Simulation summary

With vdW-DF2, we obtain for monoclinic CdCuAgGeSe₂S₂ (space group C2, #5) a ΔH_mix relative to AgCuCdGeSe₄ (I4̄) and AgCuCdGeS₄ (I4̄) of 4.189 meV atom⁻¹.